With r2SCAN+rVV10, we obtain for a t-ZrO₂ (112) slab in vacuum (P42/nmc, 8 cation layers) (indexed on a 3.6 × 3.6 × 5.2 Å cell, with 1 NH3 taken up on each face per 37 Å² cell) (remark: not checked against measurements; it may have no barrier to the lower form; sensitive to the arrangement of H; only metastable) an out-of-plane distance between metal-ion layers 7 and 8, numbered from the termination with the higher vacuum level of 1.671 angstrom.